First-principles data

L21 InPd2Sc (DFT-r2SCAN optimised crystal structure) was studied in PBEsol + Boltzmann transport with a constant relaxation time (remark: the same calculation in r2SCAN missed its lab check on Hall coefficients for a constant mean free path; the lattice has imaginary phonons at 295 K in one or more functionals), where its ordinary weak-field Hall coefficient at 295 K (negative if electron-like) equals 0.300 ×10⁻¹⁰ m³/C.